Simulation summary

Formula, Symmetry, Method, Result
Al3PdSi2Y3, P-62m, GGA-PBEsol, C33 190.3 GPa; C44 97.28 GPa; Poisson's ratio (Hill) 0.229; polycrystalline longitudinal sound velocity 6.224 km s⁻¹; isotropic aggregate V_S 3.691 km s⁻¹; θ_D from elastic constants 456.8 K
GeSnO3, R-3, GGA-PBEsol, C33 15.25 GPa; C44 1.92 GPa; Poisson's ratio (Hill) 0.293
LiSr2CuSb2, P-6m2, GGA-PBEsol, C33 58.54 GPa; C44 32.56 GPa; Poisson's ratio (Hill) 0.200; polycrystalline longitudinal sound velocity 4.144 km s⁻¹; isotropic aggregate V_S 2.538 km s⁻¹; θ_D from elastic constants 281.4 K
Lu2S, P63mc, GGA-PBEsol, "C33 128.8 GPa; C44 38.66 GPa; Drude ħω_p (rms average over x, y and z) 2.178 eV; free-carrier plasma energy in the ab plane 2.054 eV; unscreened plasma frequency along c 2.406 eV; directionally averaged resistivity–mean free path product 25.86 10⁻¹⁶ Ω m²"
silver aluminium selenide, R-3m, GGA-PBEsol, C33 233.8 GPa; C44 1.94 GPa; Poisson's ratio (Hill) 0.388
BaSrCu2Ga2, P-3m1, HSE, C33 43.17 GPa; C44 10.61 GPa; Poisson's ratio (Hill) 0.391; polycrystalline longitudinal sound velocity 3.130 km s⁻¹; isotropic aggregate V_S 1.326 km s⁻¹; θ_D from elastic constants 150.5 K
F3FrPb, R3c, GGA-PBEsol, C33 41.12 GPa; C44 14.79 GPa; Poisson's ratio (Hill) 0.371; polycrystalline longitudinal sound velocity 2.689 km s⁻¹; isotropic aggregate V_S 1.217 km s⁻¹; θ_D from elastic constants 145.1 K
CNNb2Ta2, P-3m1, HSE, C33 490.6 GPa; C44 132.6 GPa; Poisson's ratio (Hill) 0.278; polycrystalline longitudinal sound velocity 6.272 km s⁻¹; isotropic aggregate V_S 3.477 km s⁻¹; θ_D from elastic constants 483.3 K
Al2InN4Sc, I-4, r²SCAN, C33 210.7 GPa; C44 120.9 GPa; Poisson's ratio (Hill) 0.306; polycrystalline longitudinal sound velocity 7.878 km s⁻¹; isotropic aggregate V_S 4.164 km s⁻¹; θ_D from elastic constants 597.0 K
HI2La, P63/mmc, optB88-vdW, C33 30.30 GPa; C44 7.76 GPa; Poisson's ratio (Hill) 0.250
HfNbPd, P4/nmm, GGA-PBEsol, C33 263.4 GPa; C44 43.66 GPa; unscreened plasma frequency along c 3.956 eV; directionally averaged resistivity–mean free path product 13.37 10⁻¹⁶ Ω m²; ρλ figure of merit for basal-plane transport 12.79 10⁻¹⁶ Ω m²; ρλ along the c-axis 14.70 10⁻¹⁶ Ω m²
PtTaZr, P4/nmm, HSE, C33 236.7 GPa; C44 54.24 GPa; Poisson's ratio (Hill) 0.340; polycrystalline longitudinal sound velocity 4.318 km s⁻¹; isotropic aggregate V_S 2.127 km s⁻¹; θ_D from elastic constants 266.5 K
Sc2Ru3Pt, R-3m, GGA-PBEsol, C33 344.4 GPa; C44 93.27 GPa; Poisson's ratio (Hill) 0.330; polycrystalline longitudinal sound velocity 5.577 km s⁻¹; isotropic aggregate V_S 2.812 km s⁻¹; θ_D from elastic constants 371.5 K
AuBTi, P-3m1, GGA-PBEsol, "C33 308.3 GPa; C44 75.45 GPa; Drude ħω_p (rms average over x, y and z) 2.649 eV; free-carrier plasma energy in the ab plane 2.727 eV; unscreened plasma frequency along c 2.485 eV; directionally averaged resistivity–mean free path product 21.94 10⁻¹⁶ Ω m²"
Ca2InNPt, P4/mmm, HSE, C33 167.1 GPa; C44 51.73 GPa; Poisson's ratio (Hill) 0.288; polycrystalline longitudinal sound velocity 4.300 km s⁻¹; isotropic aggregate V_S 2.346 km s⁻¹; θ_D from elastic constants 288.2 K
Mg2Sc2Si2O, I4/mmm, GGA-PBEsol, C33 141.0 GPa; C44 36.85 GPa; Poisson's ratio (Hill) 0.255; polycrystalline longitudinal sound velocity 7.401 km s⁻¹; isotropic aggregate V_S 4.245 km s⁻¹; θ_D from elastic constants 538.5 K